Within r2SCAN+rVV10, tetragonal barium zirconium sulfide (Ba$_2$ZrS$_4$) (I4/mmm) is found to have a calculated Kane energy at the minimum direct band gap of 0.00 eV.

Within r2SCAN+rVV10, tetragonal thorium platinum antimonide (Th$_3$Pt$_4$Sb$_4$) (I$\bar{4}$2m) is found to have a calculated Kane energy at the minimum direct band gap of 5.99 eV and a calculated absorption onset offset E$_{onset}$ − E$_g$ of 0.32 eV.

orthorhombic tetraindium tritelluride (Pnnm) was studied in r2SCAN+rVV10, where its calculated Kane energy at the minimum direct band gap equals 1.46 eV.

Within r²SCAN, tetragonal lithium strontium technetium oxide (LiSr$_2$TcO$_6$) (I4/m) is found to have a calculated Kane energy at the minimum direct band gap of 0.00 eV.

rhombohedral tin fluoride (SnF$_3$) (R$\bar{3}$) was studied in r2SCAN+rVV10, where its calculated Kane energy at the minimum direct band gap equals 3.06 eV.

Within r2SCAN+rVV10, orthorhombic sodium stannite (Pbca) is found to have a calculated Kane energy at the minimum direct band gap of 0.00 eV.

Within r²SCAN, orthorhombic BaSn$_2$Te$_2$S (Imm2) (gap: HSE06, wavelength: 589, thickness: 500) is found to have a calculated Kane energy at the minimum direct band gap of 1.91 eV.

Within r2SCAN+rVV10, triclinic BaSrSbO$_4$ (P1) is found to have a calculated Kane energy at the minimum direct band gap of 1.28 eV.

Within r2SCAN+rVV10, InGaS2 (P21/m) is found to have a calculated Kane energy at the minimum direct band gap of 2.46 eV and a calculated absorption onset offset E$_{onset}$ − E$_g$ of 0.21 eV.

Within r²SCAN, tetragonal K$_2$TeCl$_4$ (I4/mmm) is found to have a calculated Kane energy at the minimum direct band gap of 0.05 eV.

Within r2SCAN+rVV10, tetragonal NaGaTe2 (I4/mcm) is found to have a calculated Kane energy at the minimum direct band gap of 0.00 eV.

Within r2SCAN+rVV10, orthorhombic Sr$_3$SiI$_2$ (Immm) is found to have a calculated Kane energy at the minimum direct band gap of 0.28 eV and a calculated absorption onset offset E$_{onset}$ − E$_g$ of 0.29 eV.

hexagonal potassium zinc antimonide (KZnSb) (P6$_3$/mmc) was studied in r2SCAN+rVV10, where its calculated Kane energy at the minimum direct band gap equals 11.64 eV.

Cs2Zn2AsP (P-6m2) was studied in r2SCAN+rVV10, where its calculated Kane energy at the minimum direct band gap equals 2.36 eV.

Within r2SCAN+rVV10, orthorhombic calcium tin selenide (Ca$_2$SnSe$_4$) (Cmmm) is found to have a calculated Kane energy at the minimum direct band gap of 0.46 eV.

Within r2SCAN+D4, hexagonal molybdenum(IV) sulfide (P$\bar{6}$m2) is found to have a calculated Kane energy at the minimum direct band gap of 2.78 eV and a calculated absorption onset offset E$_{onset}$ − E$_g$ of 0.45 eV.